Relaxed structures from a DFT study of Hf(NH3)Cp2 adsorbed on Hf/N-terminated HfN(100)

They can include metastable forms and reference structures, such as a clean host or a free molecule. Learned potentials proposed many of the starting structures, and made any amorphous part.

A slab (C10H13Hf61N61), relaxed in rev-vdW-DF2 with the first 60 atoms held:
145
Lattice="13.205 0 0 -6.2141 11.6514 0 0 0 27.5" pbc="T T F"
N 0.01 0 6
Hf 8.166 0.388 6
N 3.117 0.777 6
Hf 11.273 1.165 6
N 6.224 1.554 6
Hf 1.175 1.942 6
N 9.331 2.33 6
Hf 4.282 2.719 6
N -0.767 3.107 6
Hf 7.389 3.495 6
N 2.34 3.884 6
Hf 10.496 4.272 6
N 5.447 4.661 6
Hf 0.398 5.049 6
N 8.554 5.437 6
Hf 3.505 5.826 6
N -1.544 6.214 6
Hf 6.613 6.603 6
N 1.563 6.991 6
Hf -3.485 7.379 6
N 4.671 7.768 6
Hf -0.378 8.156 6
N 7.778 8.544 6
Hf 2.729 8.933 6
N -2.32 9.321 6
Hf 5.836 9.71 6
N 0.787 10.098 6
Hf -4.262 10.486 6
N 3.894 10.875 6
Hf -1.155 11.263 6
Hf 0.01 0 8.265
N 8.166 0.388 8.265
Hf 3.117 0.777 8.265
N 11.273 1.165 8.265
Hf 6.224 1.554 8.265
N 1.175 1.942 8.265
Hf 9.331 2.33 8.265
N 4.282 2.719 8.265
Hf -0.767 3.107 8.265
N 7.389 3.495 8.265
Hf 2.34 3.884 8.265
N 10.496 4.272 8.265
Hf 5.447 4.661 8.265
N 0.398 5.049 8.265
Hf 8.554 5.437 8.265
N 3.505 5.826 8.265
Hf -1.544 6.214 8.265
N 6.613 6.603 8.265
Hf 1.563 6.991 8.265
N -3.485 7.379 8.265
Hf 4.671 7.768 8.265
N -0.378 8.156 8.265
Hf 7.778 8.544 8.265
N 2.729 8.933 8.265
Hf -2.32 9.321 8.265
N 5.836 9.71 8.265
Hf 0.787 10.098 8.265
N -4.262 10.486 8.265
Hf 3.894 10.875 8.265
N -1.155 11.263 8.265
Hf 8.139 0.386 10.54
Hf 11.27 1.169 10.522
Hf 1.194 1.933 10.537
Hf 4.291 2.694 10.539
Hf 7.378 3.476 10.529
Hf 10.496 4.274 10.518
Hf 0.396 5.045 10.523
Hf 3.509 5.825 10.522
Hf 6.614 6.604 10.517
Hf -3.479 7.389 10.528
Hf -0.387 8.177 10.526
Hf 2.712 8.945 10.535
Hf 5.833 9.706 10.522
Hf -4.239 10.489 10.525
N 3.125 0.771 10.557
N 6.222 1.55 10.593
N 9.324 2.328 10.567
N -0.761 3.103 10.567
N 2.347 3.879 10.568
N 5.448 4.654 10.563
N 8.551 5.431 10.582
N -1.541 6.22 10.564
N 1.558 6.993 10.558
N 4.663 7.771 10.566
N 7.782 8.549 10.562
N -2.314 9.331 10.585
N 0.778 10.102 10.553
N 3.886 10.878 10.565
N -6.199 11.648 10.559
Hf -1.15 11.273 10.691
Hf 9.364 2.331 12.711
Hf -0.765 3.106 12.716
Hf 2.342 3.899 12.713
Hf 5.435 4.694 12.706
Hf 8.558 5.442 12.728
Hf -1.538 6.19 12.71
Hf 1.563 6.971 12.697
Hf 4.669 7.769 12.715
Hf 7.754 8.536 12.707
Hf 3.905 10.883 12.709
Hf 6.983 11.642 12.697
Hf 3.099 0.785 12.794
N 1.159 1.947 12.827
N 7.408 3.529 12.78
N 10.501 4.27 12.845
N 6.609 6.605 12.847
N -0.376 8.121 12.798
N 2.742 8.921 12.823
Hf -2.362 9.245 12.826
Hf 0.802 10.086 12.787
N -4.294 10.472 12.79
N 8.187 0.404 12.859
N 11.279 1.164 12.857
Hf 6.258 1.617 12.894
N 4.284 2.747 12.855
N 0.399 5.044 12.856
N 3.502 5.832 12.854
N -3.497 7.359 12.86
N 5.832 9.708 12.855
N -1.163 11.249 13.003
H 2.09 1.18 14.746
H 1.643 9.388 14.714
N 6.573 2.37 15.165
H 7.346 3.056 15.179
Hf -1.31 11.001 15.19
C 2.826 0.572 15.305
C 0.786 9.787 15.289
H -4.432 10.216 15.381
H 5.724 2.865 15.457
H -0.469 7.918 15.534
C -3.729 10.91 15.829
H 6.726 1.636 15.864
C -0.183 8.895 15.908
H 1.775 11.643 16.085
C 1 10.889 16.206
C 3.668 1.218 16.3
H 3.944 2.269 16.286
C -3.148 10.804 17.109
C -0.489 9.434 17.177
C 3.769 0.346 17.403
C 0.231 10.641 17.359
H -3.223 9.935 17.758
H -1.179 8.999 17.895
H 0.181 11.283 18.235
H 4.32 0.545 18.318

A slab (C10H13Hf61N61), relaxed in rev-vdW-DF2 with the first 60 atoms held:
145
Lattice="13.205 0 0 -6.2141 11.6514 0 0 0 27.5" pbc="T T F"
N 0.01 0 6
Hf 8.166 0.388 6
N 3.117 0.777 6
Hf 11.273 1.165 6
N 6.224 1.554 6
Hf 1.175 1.942 6
N 9.331 2.33 6
Hf 4.282 2.719 6
N -0.767 3.107 6
Hf 7.389 3.495 6
N 2.34 3.884 6
Hf 10.496 4.272 6
N 5.447 4.661 6
Hf 0.398 5.049 6
N 8.554 5.437 6
Hf 3.505 5.826 6
N -1.544 6.214 6
Hf 6.613 6.603 6
N 1.563 6.991 6
Hf -3.485 7.379 6
N 4.671 7.768 6
Hf -0.378 8.156 6
N 7.778 8.544 6
Hf 2.729 8.933 6
N -2.32 9.321 6
Hf 5.836 9.71 6
N 0.787 10.098 6
Hf -4.262 10.486 6
N 3.894 10.875 6
Hf -1.155 11.263 6
Hf 0.01 0 8.265
N 8.166 0.388 8.265
Hf 3.117 0.777 8.265
N 11.273 1.165 8.265
Hf 6.224 1.554 8.265
N 1.175 1.942 8.265
Hf 9.331 2.33 8.265
N 4.282 2.719 8.265
Hf -0.767 3.107 8.265
N 7.389 3.495 8.265
Hf 2.34 3.884 8.265
N 10.496 4.272 8.265
Hf 5.447 4.661 8.265
N 0.398 5.049 8.265
Hf 8.554 5.437 8.265
N 3.505 5.826 8.265
Hf -1.544 6.214 8.265
N 6.613 6.603 8.265
Hf 1.563 6.991 8.265
N -3.485 7.379 8.265
Hf 4.671 7.768 8.265
N -0.378 8.156 8.265
Hf 7.778 8.544 8.265
N 2.729 8.933 8.265
Hf -2.32 9.321 8.265
N 5.836 9.71 8.265
Hf 0.787 10.098 8.265
N -4.262 10.486 8.265
Hf 3.894 10.875 8.265
N -1.155 11.263 8.265
Hf 11.266 1.146 10.48
Hf 1.166 1.93 10.531
Hf 4.284 2.711 10.544
Hf 7.379 3.492 10.536
Hf 10.489 4.285 10.529
Hf 0.402 5.06 10.519
Hf 3.502 5.812 10.527
Hf 6.615 6.59 10.526
Hf -3.485 7.372 10.524
Hf -0.369 8.172 10.539
Hf 2.733 8.956 10.532
Hf 5.82 9.722 10.508
Hf -4.279 10.485 10.528
Hf -1.143 11.265 10.521
Hf 8.177 0.375 10.57
N 3.114 0.766 10.568
N 6.235 1.548 10.593
N 9.326 2.325 10.581
N -0.771 3.108 10.555
N 2.33 3.876 10.56
N 5.445 4.654 10.57
N 8.549 5.432 10.563
N -1.535 6.224 10.562
N 1.573 7.004 10.579
N 4.67 7.767 10.573
N 7.767 8.541 10.574
N -2.324 9.326 10.563
N 0.799 10.107 10.611
N 3.891 10.877 10.63
N 6.989 11.649 10.622
N 11.28 1.271 12.61
Hf 3.075 0.768 12.711
Hf 9.373 2.352 12.738
Hf -0.749 3.14 12.691
Hf 2.344 3.877 12.717
Hf 5.433 4.657 12.727
Hf 8.552 5.448 12.721
Hf -1.55 6.223 12.718
Hf 1.56 6.972 12.723
Hf 4.668 7.739 12.707
Hf 7.785 8.525 12.714
Hf -2.338 9.311 12.704
N 5.853 9.622 12.745
Hf 6.184 1.562 12.787
N 6.608 6.594 12.847
N 2.746 8.922 12.8
Hf 0.797 10.085 12.841
N -1.185 11.255 12.758
Hf 6.922 11.638 12.834
N 8.19 0.402 12.888
N 1.145 1.931 12.863
N 4.263 2.698 12.883
N 7.389 3.497 12.855
N 10.502 4.275 12.877
N 0.404 5.057 12.854
N 3.495 5.821 12.863
N -3.489 7.379 12.861
N -0.378 8.162 12.858
N -4.294 10.481 12.854
Hf 3.999 10.903 12.982
C 5.272 11.445 14.85
H 5.092 0.847 14.93
H -0.394 9.923 14.883
H 7.706 3.334 15.08
H 11.313 2.039 15.226
H 6.335 11.23 15.197
Hf 8.393 0.4 15.267
H 4.379 9.38 15.347
C 0.24 10.712 15.33
C 5.989 0.473 15.434
C 10.863 1.054 15.406
C 4.261 10.468 15.428
H 9.272 3.239 15.573
N 8.346 2.809 15.699
C 0.965 10.455 16.563
C 10.268 0.747 16.694
C 6.374 0.942 16.739
H 8.077 3 16.67
C 3.797 11.011 16.696
H 1.399 9.495 16.83
H 6.146 1.933 17.131
C 0.865 11.595 17.415
H 10.099 1.436 17.523
H 3.437 10.421 17.535
H 7.536 0.045 18.398

A slab (C10H13Hf61N61), relaxed in rev-vdW-DF2 with the first 60 atoms held:
145
Lattice="13.205 0 0 -6.2141 11.6514 0 0 0 27.5" pbc="T T F"
N 0.01 0 6
Hf 8.166 0.388 6
N 3.117 0.777 6
Hf 11.273 1.165 6
N 6.224 1.554 6
Hf 1.175 1.942 6
N 9.331 2.33 6
Hf 4.282 2.719 6
N -0.767 3.107 6
Hf 7.389 3.495 6
N 2.34 3.884 6
Hf 10.496 4.272 6
N 5.447 4.661 6
Hf 0.398 5.049 6
N 8.554 5.437 6
Hf 3.505 5.826 6
N -1.544 6.214 6
Hf 6.613 6.603 6
N 1.563 6.991 6
Hf -3.485 7.379 6
N 4.671 7.768 6
Hf -0.378 8.156 6
N 7.778 8.544 6
Hf 2.729 8.933 6
N -2.32 9.321 6
Hf 5.836 9.71 6
N 0.787 10.098 6
Hf -4.262 10.486 6
N 3.894 10.875 6
Hf -1.155 11.263 6
Hf 0.01 0 8.265
N 8.166 0.388 8.265
Hf 3.117 0.777 8.265
N 11.273 1.165 8.265
Hf 6.224 1.554 8.265
N 1.175 1.942 8.265
Hf 9.331 2.33 8.265
N 4.282 2.719 8.265
Hf -0.767 3.107 8.265
N 7.389 3.495 8.265
Hf 2.34 3.884 8.265
N 10.496 4.272 8.265
Hf 5.447 4.661 8.265
N 0.398 5.049 8.265
Hf 8.554 5.437 8.265
N 3.505 5.826 8.265
Hf -1.544 6.214 8.265
N 6.613 6.603 8.265
Hf 1.563 6.991 8.265
N -3.485 7.379 8.265
Hf 4.671 7.768 8.265
N -0.378 8.156 8.265
Hf 7.778 8.544 8.265
N 2.729 8.933 8.265
Hf -2.32 9.321 8.265
N 5.836 9.71 8.265
Hf 0.787 10.098 8.265
N -4.262 10.486 8.265
Hf 3.894 10.875 8.265
N -1.155 11.263 8.265
Hf 8.183 0.393 10.532
Hf 11.271 1.165 10.485
Hf 1.155 1.937 10.529
Hf 4.283 2.719 10.531
Hf 7.398 3.491 10.531
Hf 10.502 4.255 10.528
Hf 0.391 5.038 10.533
Hf 3.503 5.825 10.535
Hf 6.614 6.601 10.53
Hf -3.484 7.381 10.53
Hf -0.377 8.155 10.534
Hf 2.734 8.941 10.532
Hf 5.833 9.727 10.528
Hf -4.272 10.493 10.533
Hf -1.155 11.263 10.531
N 0.004 0.003 10.597
N 3.109 0.78 10.575
N 6.232 1.551 10.574
N 9.334 2.331 10.592
N -0.773 3.098 10.594
N 2.333 3.876 10.574
N 5.449 4.66 10.568
N 8.562 5.433 10.577
N -1.546 6.206 10.582
N 1.563 6.989 10.567
N 4.673 7.776 10.573
N 7.772 8.55 10.575
N -2.321 9.323 10.568
N 0.794 10.104 10.574
N 3.898 10.878 10.594
N 11.248 1.156 12.575
Hf 3.124 0.774 12.722
Hf 6.22 1.557 12.722
Hf 2.349 3.889 12.722
Hf 5.448 4.66 12.72
Hf 8.548 5.444 12.724
Hf -1.542 6.227 12.734
Hf 1.564 6.989 12.72
Hf 4.67 7.754 12.719
Hf 7.785 8.54 12.723
Hf -2.32 9.323 12.721
Hf 0.78 10.092 12.723
N 8.166 0.388 12.828
N 1.181 1.943 12.826
N 10.495 4.284 12.809
N 5.841 9.697 12.811
Hf 0 0.005 12.869
Hf 9.347 2.327 12.853
N 4.283 2.718 12.861
Hf -0.773 3.099 12.872
N 7.401 3.492 12.866
N 0.394 5.038 12.865
N 3.503 5.825 12.867
N 6.612 6.603 12.861
N -3.485 7.382 12.858
N -0.375 8.157 12.864
N 2.736 8.94 12.861
N -4.274 10.494 12.871
Hf 3.906 10.883 12.855
N -1.153 11.264 12.863
C 12.189 0.577 14.982
C 11.813 2.124 14.968
C 10.275 2.15 15.137
C 4.629 11.494 15.142
H 9.812 3.064 15.542
H 8.732 0.542 15.636
C 9.788 0.81 15.632
H 4.654 10.479 15.564
H 12.955 0.371 15.817
H -0.786 2.639 15.803
Hf 11.365 1.17 17.049
H -2.084 4.054 17.115
H 5.755 9.79 17.502
N 10.992 3.365 17.866
C 5.57 10.656 18.132
H 10.025 3.467 18.194
H 3.339 10.616 18.407
H -5.565 11.45 18.493
H -1.605 3.64 18.643
C 4.295 11.089 18.611
C 6.568 11.534 18.651
C 10.728 0.573 19.431
C 12.122 0.85 19.452
H 9.953 1.139 19.946
H -0.597 1.661 19.991

A slab (C10H13Hf61N61), relaxed in rev-vdW-DF2 with the first 60 atoms held:
145
Lattice="13.205 0 0 -6.2141 11.6514 0 0 0 27.5" pbc="T T F"
N 0.01 0 6
Hf 8.166 0.388 6
N 3.117 0.777 6
Hf 11.273 1.165 6
N 6.224 1.554 6
Hf 1.175 1.942 6
N 9.331 2.33 6
Hf 4.282 2.719 6
N -0.767 3.107 6
Hf 7.389 3.495 6
N 2.34 3.884 6
Hf 10.496 4.272 6
N 5.447 4.661 6
Hf 0.398 5.049 6
N 8.554 5.437 6
Hf 3.505 5.826 6
N -1.544 6.214 6
Hf 6.613 6.603 6
N 1.563 6.991 6
Hf -3.485 7.379 6
N 4.671 7.768 6
Hf -0.378 8.156 6
N 7.778 8.544 6
Hf 2.729 8.933 6
N -2.32 9.321 6
Hf 5.836 9.71 6
N 0.787 10.098 6
Hf -4.262 10.486 6
N 3.894 10.875 6
Hf -1.155 11.263 6
Hf 0.01 0 8.265
N 8.166 0.388 8.265
Hf 3.117 0.777 8.265
N 11.273 1.165 8.265
Hf 6.224 1.554 8.265
N 1.175 1.942 8.265
Hf 9.331 2.33 8.265
N 4.282 2.719 8.265
Hf -0.767 3.107 8.265
N 7.389 3.495 8.265
Hf 2.34 3.884 8.265
N 10.496 4.272 8.265
Hf 5.447 4.661 8.265
N 0.398 5.049 8.265
Hf 8.554 5.437 8.265
N 3.505 5.826 8.265
Hf -1.544 6.214 8.265
N 6.613 6.603 8.265
Hf 1.563 6.991 8.265
N -3.485 7.379 8.265
Hf 4.671 7.768 8.265
N -0.378 8.156 8.265
Hf 7.778 8.544 8.265
N 2.729 8.933 8.265
Hf -2.32 9.321 8.265
N 5.836 9.71 8.265
Hf 0.787 10.098 8.265
N -4.262 10.486 8.265
Hf 3.894 10.875 8.265
N -1.155 11.263 8.265
Hf 8.16 0.365 10.531
Hf 11.276 1.167 10.531
Hf 1.171 1.945 10.53
Hf 4.282 2.72 10.533
Hf 7.39 3.495 10.533
Hf 10.495 4.271 10.528
Hf 0.399 5.049 10.533
Hf 3.509 5.825 10.531
Hf 6.614 6.601 10.533
Hf -3.483 7.394 10.531
Hf -0.385 8.188 10.515
Hf 2.713 8.949 10.529
Hf 5.839 9.71 10.53
Hf -4.253 10.477 10.53
Hf -1.146 11.232 10.514
N 3.122 0.77 10.576
N 6.22 1.54 10.585
N 9.325 2.319 10.575
N -0.769 3.111 10.562
N 2.341 3.885 10.563
N 5.449 4.659 10.564
N 8.56 5.441 10.566
N -1.54 6.226 10.574
N 1.558 7 10.586
N 4.664 7.773 10.579
N 7.779 8.544 10.573
N -2.32 9.323 10.601
N 0.785 10.097 10.608
N 3.894 10.874 10.59
N -6.199 11.65 10.572
Hf 0.01 0.006 12.722
Hf 3.11 0.784 12.716
Hf 6.227 1.55 12.725
Hf 9.338 2.338 12.725
Hf -0.763 3.108 12.718
Hf 2.34 3.888 12.72
Hf 5.446 4.658 12.72
Hf 8.548 5.431 12.718
Hf -1.547 6.205 12.717
Hf 1.565 6.996 12.724
Hf 4.677 7.761 12.727
N -0.398 8.135 12.707
Hf 7.772 8.543 12.724
Hf 3.905 10.877 12.737
N -1.182 11.274 12.707
N 8.182 0.398 12.814
N 2.747 8.933 12.822
N 11.274 1.168 12.857
N 1.175 1.944 12.862
N 4.284 2.711 12.862
N 7.389 3.488 12.861
N 10.495 4.274 12.859
N 0.399 5.059 12.862
N 3.504 5.829 12.861
N 6.614 6.601 12.864
N -3.483 7.376 12.851
Hf -2.316 9.322 12.9
N 5.838 9.709 12.856
N -4.261 10.489 12.857
Hf 0.767 10.092 12.978
C 0.588 9.259 15.267
C -1.777 9.468 15.269
C 0.24 10.726 15.264
H 4.433 0.108 15.377
H -0.74 7.42 15.379
C -0.647 8.488 15.611
H 1.585 8.902 15.562
C -1.214 10.851 15.613
H 0.966 11.49 15.581
H -2.76 9.235 15.718
Hf -0.495 9.778 17.349
H 2.305 10.458 17.294
H -3.081 8.111 17.848
N 1.699 10.259 18.099
H -3.36 10.796 18.07
C -2.457 8.773 18.443
H 2.124 9.475 18.605
C -2.602 10.188 18.557
H 1.748 11.074 18.719
C -1.351 8.372 19.241
H -0.995 7.353 19.371
C -1.589 10.659 19.436
H 4.775 0.043 19.733
C -0.824 9.539 19.859
H 0.027 9.568 20.538

A slab (C10H13Hf61N61), relaxed in rev-vdW-DF2 with the first 60 atoms held:
145
Lattice="13.205 0 0 -6.2141 11.6514 0 0 0 27.5" pbc="T T F"
N 0.01 0 6
Hf 8.166 0.388 6
N 3.117 0.777 6
Hf 11.273 1.165 6
N 6.224 1.554 6
Hf 1.175 1.942 6
N 9.331 2.33 6
Hf 4.282 2.719 6
N -0.767 3.107 6
Hf 7.389 3.495 6
N 2.34 3.884 6
Hf 10.496 4.272 6
N 5.447 4.661 6
Hf 0.398 5.049 6
N 8.554 5.437 6
Hf 3.505 5.826 6
N -1.544 6.214 6
Hf 6.613 6.603 6
N 1.563 6.991 6
Hf -3.485 7.379 6
N 4.671 7.768 6
Hf -0.378 8.156 6
N 7.778 8.544 6
Hf 2.729 8.933 6
N -2.32 9.321 6
Hf 5.836 9.71 6
N 0.787 10.098 6
Hf -4.262 10.486 6
N 3.894 10.875 6
Hf -1.155 11.263 6
Hf 0.01 0 8.265
N 8.166 0.388 8.265
Hf 3.117 0.777 8.265
N 11.273 1.165 8.265
Hf 6.224 1.554 8.265
N 1.175 1.942 8.265
Hf 9.331 2.33 8.265
N 4.282 2.719 8.265
Hf -0.767 3.107 8.265
N 7.389 3.495 8.265
Hf 2.34 3.884 8.265
N 10.496 4.272 8.265
Hf 5.447 4.661 8.265
N 0.398 5.049 8.265
Hf 8.554 5.437 8.265
N 3.505 5.826 8.265
Hf -1.544 6.214 8.265
N 6.613 6.603 8.265
Hf 1.563 6.991 8.265
N -3.485 7.379 8.265
Hf 4.671 7.768 8.265
N -0.378 8.156 8.265
Hf 7.778 8.544 8.265
N 2.729 8.933 8.265
Hf -2.32 9.321 8.265
N 5.836 9.71 8.265
Hf 0.787 10.098 8.265
N -4.262 10.486 8.265
Hf 3.894 10.875 8.265
N -1.155 11.263 8.265
Hf 11.258 1.159 10.476
Hf 1.134 1.933 10.52
Hf 4.295 2.716 10.528
Hf 7.403 3.48 10.538
Hf 10.501 4.241 10.524
Hf 0.385 5.029 10.528
Hf 3.504 5.819 10.52
Hf 6.607 6.601 10.519
Hf -3.488 7.382 10.514
Hf -0.363 8.177 10.543
Hf 2.73 8.956 10.542
Hf 5.825 9.737 10.52
Hf -4.288 10.497 10.524
Hf -1.133 11.266 10.523
N 3.111 0.777 10.579
N 6.244 1.548 10.573
N 9.324 2.332 10.609
N -0.781 3.103 10.627
N 2.329 3.869 10.573
N 5.458 4.656 10.565
N 8.557 5.431 10.58
N -1.545 6.214 10.579
N 1.564 6.987 10.568
N 4.665 7.779 10.576
N 7.77 8.549 10.573
N -2.327 9.332 10.558
N 0.804 10.112 10.557
N 3.891 10.869 10.625
N 6.989 11.648 10.63
Hf 8.182 0.389 10.653
N 11.203 1.148 12.559
Hf 3.11 0.766 12.713
N 1.241 1.958 12.743
Hf 2.354 3.893 12.716
Hf 5.432 4.677 12.718
Hf 8.535 5.465 12.717
Hf -1.541 6.224 12.715
Hf 1.569 6.98 12.709
Hf 4.664 7.728 12.714
Hf 7.779 8.545 12.711
Hf -2.332 9.319 12.695
N 8.204 0.408 12.842
Hf 6.163 1.585 12.777
N 7.401 3.514 12.841
N 10.48 4.357 12.761
N 0.383 5.02 12.849
N -3.487 7.384 12.845
N -0.389 8.127 12.847
N 2.748 8.929 12.844
N 5.856 9.632 12.751
Hf 0.755 10.06 12.793
N -1.193 11.252 12.802
Hf 13.142 0.068 12.926
N 4.267 2.721 12.871
Hf -0.789 3.017 12.919
N 3.49 5.823 12.868
N 6.611 6.61 12.855
N -4.291 10.501 12.859
Hf 9.444 2.381 12.967
Hf 4.014 10.881 12.987
C 12.393 1.431 14.849
H 0.226 9.168 14.832
C 11.794 0.053 14.88
C 11.26 2.407 14.897
Hf 7.993 0.445 15.018
H 7.34 3.245 15.152
C 10.326 0.165 15.291
C 9.982 1.678 15.283
C 0.581 10.022 15.438
H 0.06 1.625 15.496
H -1.779 3.341 15.463
H 6.127 10.946 15.466
H -1.282 11.278 15.619
N 7.17 2.533 15.88
C -0.291 11.031 15.991
H 6.16 2.535 16.057
H 2.583 9.283 16.135
H 9.637 2.062 16.264
C 1.745 9.961 16.278
H 3.986 11.313 16.26
H 7.639 2.855 16.741
C 0.353 11.573 17.128
C 1.603 10.923 17.306
H 6.173 0.712 17.764
H 2.325 11.133 18.093
